We ran r2SCAN meta-GGA on W7Rh2Ga in P4/mmm and found that its shear modulus is 125 GPa and its tensile modulus is 327 GPa.
When the (112) face of BaO (barium oxide) in I4$_1$md is calculated with r2SCAN meta-GGA (remark: may be polar), the surface energy γ is 0.67 J/m².
We ran r2SCAN meta-GGA on Tl2SnO3 in Cmcm and found that its magnetization M is 0.00 μ_B/atom.
We ran r2SCAN meta-GGA on intermetallic Ir$_5$Sn$_7$ in I4mm and found that its density is 12.44 g/cm^3, its decomposition energy (negative if stable) is 3 meV per atom, its cohesive energy is 5.14 eV/atom and its DOS at E$_F$ is 0.35 per eV per atom.
In experiments on HgF2 (Fm-3m), the cohesive energy is 2.25 eV per atom (heats of formation). We ran r2SCAN meta-GGA on fluorite-type mercuric fluoride and found that its density is 9.28 g/cm^3, its decomposition energy (negative if stable) is -220 meV per atom and its cohesive energy is 2.35 eV/atom.
When ordered ZrGe$_{0.125}$Si$_{0.875}$ in C2 is calculated with r2SCAN meta-GGA, the density is 5.84 g/cm^3, the decomposition energy (negative if stable) is 4 meV per atom, the cohesive energy is 6.09 eV/atom and the DOS at E$_F$ is 0.23 per eV per atom.
We ran r2SCAN meta-GGA on the (100) surface of SrMg2Al2N4 in P4/m and found that its surface energy γ is 1.55 J/m².
When GeO$_3$Tl$_2$ in C2/c is calculated with HSEsol, the magnetization M is 0.00 μ_B/atom.
We ran r²SCAN+rVV10 on cubic ZIS in Fd$\bar{3}$m and found that its bulk modulus is 82 GPa.
When SiSe$_2$ (silicon diselenide) in I4$_1$/a is calculated with the study of doping limits (r²SCAN+rVV10, against HSE06's band edges), the lowest Fermi level attainable by p-type doping, referenced to the VBM is -0.74 eV, the n-type Fermi-level limit below E$_C$ is -0.12 eV and the larger of the n-type and p-type doping limits is -0.12 eV.
When intermetallic Ni$_5$Zn$_3$Ga$_2$ in Cmmm is calculated with r2SCAN meta-GGA, the shear modulus is 63 GPa and the tensile modulus is 167 GPa.
We ran r²SCAN+rVV10 on K$_3$ScBr$_6$ (potassium scandium bromide) in C2/c and found that its self-trapped hole (STH) binding energy is 0.88 eV and its energy of the self-trapped hole level above the valence band maximum is 2.33 eV.
Measurements on Zn3N2 (Ia-3) find a density of 6.22 g/cm³ (cubic D5_3 type). We ran OFR2 on Zn3N2 in Ia-3 and found that its density is 6.52 g/cm^3 and its DOS at E$_F$ is 0.00 per eV per atom.
We ran r²SCAN+rVV10 on the (010) face of RbTcO$_4$ (rubidium pertechnetate) in Pbcn and found that its surface energy γ is 0.19 J/m².
We ran RPBE on the (111) face of RhZnSb (rhodium zinc antimonide) in F$\bar{4}$3m and found that its *OH adsorption energy ΔE from RPBE is 0.16 eV.
We ran r²SCAN+rVV10 on Zn3BeTe4 in P63mc and found that its density is 5.58 g/cm^3, its decomposition energy (negative if stable) is 13 meV per atom and its cohesive energy is 2.87 eV/atom.
When the (100) surface of orthorhombic CaTiO3 in Pnma is calculated with r2SCAN meta-GGA, the surface energy γ is 1.15 J/m².
We ran r²SCAN+U, scaled to measurement on CaZnGa$_4$O$_8$ (calcium zinc gallium oxide) in F$\bar{4}$3m and found that its photoluminescence (PL) emission energy of divalent manganese from r2SCAN with a Hubbard U correction is 2.55 eV.
We ran r²SCAN+U on CaV$_7$O$_8$ (calcium vanadium oxide) in C2/m and found that its largest atomic magnetic moment is 2.22 Bohr magnetons, its μ$_{0M}$ is 0.00 T and its ferromagnetic stabilization energy relative to the lowest competing magnetic order is -265 meV per magnetic atom.
When Pr$_3$IrTe$_2$ (praseodymium iridium telluride) in C2/m is calculated with RPBE, the nitrogen adsorption energy calculated with the RPBE functional is -0.51 eV.
When RhIrP (rhodium iridium phosphide) in Pnma is calculated with r2SCAN meta-GGA, the magnetization M is 0.00 μ_B/atom.
Experimentally, Mg2SnO4 (Fd-3m) has a density of 4.74 g/cm³. When normal spinel magnesium orthostannate is calculated with r2SCAN meta-GGA, the density is 4.88 g/cm^3, the decomposition energy (negative if stable) is 37 meV per atom and the cohesive energy is 5.05 eV/atom.
When a (0001)-oriented intermetallic Ti$_2$Co$_3$Ni$_3$ surface in P$\bar{6}$m2 is calculated with r2SCAN meta-GGA, the surface energy γ is 2.28 J/m².
We ran r2SCAN meta-GGA on NaCu$_3$Sn$_2$O$_6$ (sodium copper tin oxide) in C2/m and found that its shear modulus is 43 GPa and its tensile modulus is 115 GPa.
We ran r²SCAN+rVV10 on NaCrP (sodium chromium phosphide) in P4/nmm and found that its average volume per atom is 17.6 Å³ per atom.
We ran an optimally tuned hybrid (PBE-based, with a spin-orbit correction) on ilmenite cadmium metastannate and found that its calculated band gap indirectness (E$_{dir}$ − E$_g$) from the optimally tuned hybrid is 0.07 eV.
When intermetallic MoPt$_3$ in C2/m (elements: metals) is calculated with r2SCAN meta-GGA, the minimum swap energy ΔE$_{swap}$ over pairs of unlike atoms is 0.83 eV.
When FGeLiO$_2$ in Pm is calculated with r²SCAN+rVV10, the calculated direct gap E$_g$^dir is 3.10 eV.
We ran r2SCAN meta-GGA on a (311)-oriented As$_4$BF$_4$O$_6$Rb surface in F$\bar{4}$3m (remark: perhaps lowered by a distortion) and found that its surface energy γ is 0.07 J/m².
When ordered Sr$_{0.5}$Ca$_{0.5}$O in R$\bar{3}$m is calculated with r2SCAN meta-GGA, the bulk modulus is 104 GPa.
When V$_\text{C}$ in wurtzite silicon carbide is calculated with the study of a defect (r²SCAN, against HSE06's band edges), the mid-gap defect formation energy in the most favourable chemical-potential limit is 4.16 eV.
When neutral V$_\text{O}$ in CoO$_{12}$Rb$_2$Te$_3$ in Pmna (in the oxygen-rich limit) is calculated with r²SCAN+U, the defect formation energy is 1.20 eV.